compound	symmetry	theory	density of states within about 0.2 eV of the Fermi level [states/eV per atom]	mean Fermi velocity [10⁵ m/s]
TaMoIr2	Pmmm	HSE06	0.603	5.920